Simulation summary

crystal; space group; theory; atomic volume [Å^3/atom]
MgBeHg2Te4; I-42m; r2SCANh; 31.1
CaS2; C2/c; PET-OMat-S (machine-learned potential); 22.8